[LDA] Co5Ga8 (space group No. 217): heat of formation = -0.20 eV/atom
[r²SCAN] Sr2TaP2 (space group No. 26): heat of formation = -1.03 eV/atom
[r²SCAN] HfFe2Si2 (space group Pbcm): heat of formation = -0.54 eV/atom
[r²SCAN] Ag3In(PO4)2 (space group No. 12): heat of formation = -1.67 eV/atom
[r2SCAN+U] Ni2MoO5 (space group No. 1): heat of formation = -1.51 eV/atom
[r2SCAN+U] Cu3MgSi4O12 (space group No. 53): heat of formation = -2.38 eV/atom
[r2SCAN+rVV10] Li2YbGeTe4 (space group No. 121): heat of formation = -0.86 eV/atom
[r²SCAN] Rb2K2ZrPo4 (space group No. 81): heat of formation = -1.02 eV/atom
[r²SCAN] LiMn2Sn (space group No. 139): heat of formation = -0.11 eV/atom
[r²SCAN] Cr3BC (space group Pnma): heat of formation = -0.07 eV/atom
[r²SCAN] Li5N (space group No. 12): heat of formation = -0.29 eV/atom
[r2SCAN+rVV10] TaNbSb2 (space group No. 12): heat of formation = -0.25 eV/atom
[r²SCAN] MnN2 (space group Fd-3m): heat of formation = 0.42 eV/atom
[r²SCAN] TcMn2B (space group No. 63): heat of formation = -0.28 eV/atom
[r²SCAN] LaPtNbO6 (space group No. 11): heat of formation = -2.41 eV/atom
[r²SCAN] CuIrO3 (space group P2/m): heat of formation = -0.83 eV/atom